Simulation summary

We ran r²SCAN+rVV10, without spin-orbit coupling, averaged at 300 K, over all directions on AgBeAlTe3 (P21) and found that its avg. m_h* is 0.68 m_e. When BaSiO3 (P63/mmc) is calculated with r²SCAN, averaged at 300 K, over all directions, the avg. m_h* is 3.10 m_e. When Ac3AgSiSe7 (P63) is calculated with r²SCAN+rVV10, without spin-orbit coupling, averaged at 300 K, over all directions, the avg. m_h* is 1.95 m_e. When spinel Cd2SiO4 is calculated with r²SCAN+rVV10, averaged at 300 K, the avg. m_h* is 1.63 m_e. When Ga3Al2O6(AsO4) (C2/m) is calculated with r²SCAN+rVV10, averaged at 300 K, the avg. m_h* is 5.53 m_e. We ran r²SCAN, averaged at 300 K, over all directions on ordered Ge0.7Si0.3O2 (Cmmm) and found that its avg. m_h* is 1.45 m_e. When BaSrCdMoO6 (R-3) is calculated with r²SCAN+rVV10, without spin-orbit coupling, averaged at 300 K, over all directions, the avg. m_h* is 1.29 m_e. We ran r²SCAN+rVV10, without spin-orbit coupling, averaged at 300 K, over all directions on Cs3HI2 (Amm2) and found that its avg. m_h* is 10.63 m_e. When alpha-SrGeO3 is calculated with r²SCAN+rVV10, averaged at 300 K, the avg. m_h* is 4.26 m_e. When Ba4Hf3O9F2 (P4/nmm) is calculated with r²SCAN+rVV10, without spin-orbit coupling, averaged at 300 K, over all directions, the avg. m_h* is 1.80 m_e. When SiC (Pnma) is calculated with r²SCAN, averaged at 300 K, over all directions, the avg. m_h* is 1.22 m_e. In experiments on SiC (6H, P63mc), the hole mass is 1 m_e (single overall value). We ran r²SCAN+rVV10, averaged at 300 K on GeAs2O7 (R-3c) and found that its avg. m_h* is 4.98 m_e. We ran r²SCAN+rVV10, without spin-orbit coupling, averaged at 300 K, over all directions on CsTbTeI2 (Pnma) and found that its avg. m_h* is 1.58 m_e. We ran r²SCAN, averaged at 300 K, over all directions on ordered Ge0.75Si0.25O2 (Cmmm) and found that its avg. m_h* is 1.39 m_e. We ran r²SCAN+rVV10, without spin-orbit coupling, averaged at 300 K, over all directions on Mg4MnO5 (I4/m) and found that its avg. m_h* is 3.15 m_e. When BeSiN2 (Pca21) is calculated with r²SCAN, averaged at 300 K, over all directions, the avg. m_h* is 1.18 m_e. When Ge5O(AsO4)6 (R-3c) is calculated with r²SCAN+rVV10, averaged at 300 K, the avg. m_h* is 8.67 m_e. When GaVCl3 (R3c) is calculated with r²SCAN+rVV10, without spin-orbit coupling, averaged at 300 K, over all directions, the avg. m_h* is 7.07 m_e. When LiZnSnSbO6 (Pnn2) is calculated with r²SCAN+rVV10, averaged at 300 K, the avg. m_h* is 6.97 m_e. We ran r²SCAN, averaged at 300 K, over all directions on MgC2 (P42/mnm) and found that its avg. m_h* is 1.51 m_e. When ordered Sn0.5Si0.5O2 (I41/amd) is calculated with r²SCAN, averaged at 300 K, over all directions, the avg. m_h* is 2.43 m_e. When SrMgS2 (R-3m) is calculated with r²SCAN+rVV10, without spin-orbit coupling, averaged at 300 K, over all directions, the avg. m_h* is 0.66 m_e. When GaVI3 (R3c) is calculated with r²SCAN+rVV10, without spin-orbit coupling, averaged at 300 K, over all directions, the avg. m_h* is 6.67 m_e. When Li3Cu2Al5S10 (I-42d) is calculated with r²SCAN, averaged at 300 K, over all directions, the avg. m_h* is 6.04 m_e. We ran r²SCAN+rVV10, without spin-orbit coupling, averaged at 300 K, over all directions on Na2GeSe3 (Cmc21) and found that its avg. m_h* is 1.16 m_e. When Ba18Y11BiMo6O54 (P-1) is calculated with r²SCAN, without spin-orbit coupling, averaged at 300 K, over all directions (remark: or more), the avg. m_h* is 50.00 m_e. When YSnF7 (P21) is calculated with r²SCAN, averaged at 300 K, over all directions, the avg. m_h* is 20.94 m_e. When In8Ga16AsN23 (Pm) is calculated with a calculation of effective masses (r²SCAN on HSE06's structure, without spin-orbit coupling), the avg. m_h* is 0.97 m_e, the hole effective mass in the lightest direction is 0.35 m_e, the highest hole effective mass in any crystal direction is 11.14 m_e, the hole DOS mass is 2.21 m_e, the energy separation between the highest and second-highest valence bands at the VBM k-point is 0.17 eV and the minimum energy spacing between the highest and second-highest valence bands near the band edge is 0.09 eV. We ran r²SCAN+rVV10, without spin-orbit coupling, averaged at 300 K, over all directions on BN (R3m) and found that its avg. m_h* is 0.92 m_e. When ZnBeO2 (I-42d) is calculated with r²SCAN, averaged at 300 K, over all directions, the avg. m_h* is 1.96 m_e.